DFT results

With r2SCAN+rVV10, we obtain for the (11-22) facet of Sr-Ga compound SrGa5 (space group No. 191) a surface energy per unit area of 0.70 J/m2.
With r²SCAN, we obtain for Mg2Cd2Te3Se (space group No. 115) a shear modulus G of 15 GPa and a tensile modulus of 39 GPa.
With r²SCAN, we obtain for the (103) surface of Ba7SrW8O32 (space group I-4) a surface energy per unit area of 0.58 J/m2.
With r²SCAN, we obtain for a neutral O vacancy in KBePO4 (space group Pna21) (O-rich) a formation enthalpy of 5.09 eV.
With r²SCAN, we obtain for Sc6Te3Se2 (space group C2/m) a magnetic moment of 0.00 μB per atom.
With the study of a defect in HSE06 (with r2SCAN's lattice and size correction), we obtain for Nb on Sn's site in Ti7Sn3O20 (space group Cmmm) an E_C − E_D (HSE06) of 0.28 eV and a HSE06 energy separation between the deepest defect level and the nearest band edge of 0.28 eV.
Calculations on the (20-25) facet of Hg2In2S (mercury indium sulfide) (space group No. 166) with r2SCAN+rVV10 yield a surface energy per unit area of 0.56 J/m2.
With DD-r2SCANH with spin-orbit coupling, we obtain for Ba2GeSe4 (space group No. 11) a DD-r2SCANH minimum direct gap minus fundamental gap of 0.00 eV.
Calculations on the Sr-Au compound Sr3Au2 (space group No. 148) with r2SCAN+rVV10 yield a shear modulus G of 12 GPa and a tensile modulus of 33 GPa.
Measurements on Ag0.5In0.5ZnS2 (alloy) find an optical gap of 1.95 eV (solid solution of ZnS and AgInS2). With DD-RSH-CAM with spin-orbit coupling, we obtain for AgZn2InS4 (space group I-42m) a calculated band gap E_g of 2.74 eV.
With r2SCAN+rVV10, we obtain for CaZrTeO6 (space group No. 149) an enthalpy of formation of -2.57 eV atom⁻¹.
With r²SCAN, we obtain for BaOsB (space group P4/nmm) a max. atomic moment of 0.16 μ_B, a saturation magnetisation μ_0M_s of 0.00 T, a magnitude of the spin polarisation of the Fermi-level density of states of 0.00 % and a min(E_non-FM) − E_FM of -23 meV per magnetic atom.
With the study of doping limits (r2SCAN+rVV10, against HSE06's band edges), we obtain for HgCdTe2 (space group P-4m2) an n-type doping limit below the conduction band minimum of -0.30 eV, a p-type pinning energy relative to the VBM of -0.21 eV and a lower of the two doping limits, each measured into the gap from its band edge of -0.30 eV.
Calculations on Ta2CrRe (space group Fm-3m) (no spin) with r²SCAN yield an enthalpy of formation of -0.23 eV atom⁻¹.
Calculations on InGa2N3 (indium gallium nitride) (space group No. 36) with HSE yield a calculated band gap E_g of 2.16 eV.
With HSE, we obtain for ZnSn(BO3)2 (space group No. 148) an atomic volume of 9.7 Å³/atom.
With r2SCAN+rVV10, we obtain for pyrochlore Y2Mn2O7 a shear modulus G of 123 GPa and a tensile modulus of 310 GPa.
Calculations on La12Ni6Ge (lanthanum nickel germanide) (space group No. 204) with r²SCAN yield an atomic volume of 27.5 Å³/atom.
Calculations on the Sc-Zn-Ga compound Sc3ZnGa2 (space group No. 63) with r²SCAN yield a calculated band gap E_g of 0.00 eV.
With HSE, we obtain for a neutral Se vacancy in CdZn3Se4 (space group P-43m) a change in total cell magnetization due to one vacancy of 0.00 μ_B.
With RPBE, we obtain for the (110) surface of Th4AlGe (space group I422) (remark: on the second side of (110), next to Th) a RPBE energy barrier for N2 dissociation from the molecularly adsorbed state of 0.80 eV, a RPBE energy of the N2 dissociation transition state relative to the gas-phase molecule and clean surface of -1.795 eV and a dissociative chemisorption energy of N2 with fragments on neighbouring sites at the RPBE level of -4.16 eV.
With r2SCAN+rVV10, we obtain for Sr3BiP (strontium bismuth phosphide) (space group No. 14) a crystallographic density D_x of 4.79 g/cm³, an energy relative to competing phases of 62 meV/atom and an E_coh of 3.54 eV atom⁻¹.
Calculations on Rb4Ca3F10 (space group I4/mmm) with HSE yield a calculated min. direct gap of 8.33 eV.
With r²SCAN, we obtain for the Pu-Ga compound PuGa4 (space group No. 74) an atomic volume of 18.9 Å³/atom.
Calculations on ZrSnO4 (zirconium tin oxide) (space group No. 13) with r²SCAN yield a crystallographic density D_x of 6.21 g/cm³, an energy relative to competing phases of 40 meV/atom and an E_coh of 6.15 eV atom⁻¹.
With r²SCAN, we obtain for Sc6N5 (scandium nitride) (space group No. 12) an enthalpy of formation of -2.00 eV atom⁻¹.
With optB86b-vdW, we obtain for ScAsTe (space group No. 62) an atomic volume of 22.1 Å³/atom.
With DD-RSH-CAM with spin-orbit coupling, we obtain for ZnScGaO4 (zinc scandium gallium oxide) (space group No. 160) a calculated band gap E_g of 5.64 eV.
With r²SCAN, we obtain for the (001) surface of Hf2CuGa3 (space group Cm) a surface energy per unit area of 1.66 J/m2.
Calculations on Ba2Ge5Si3O18 (space group No. 174) with r²SCAN yield a crystallographic density D_x of 4.43 g/cm³, an energy relative to competing phases of 12 meV/atom and an E_coh of 5.64 eV atom⁻¹.
With r²SCAN, we obtain for Rb2Ca6Si4O15 (space group P2/c) a shear modulus G of 58 GPa and a tensile modulus of 144 GPa.
Calculations on KLi2As (potassium lithium arsenide) (space group No. 59) with r2SCAN+rVV10 yield an enthalpy of formation of -0.71 eV atom⁻¹.